Simulation summary

compound  symmetry  theory  m_e* [m_0]
ordered Al0.4In0.6P0.6Sb0.4  No. 8  DFT (PBEsol)  0.07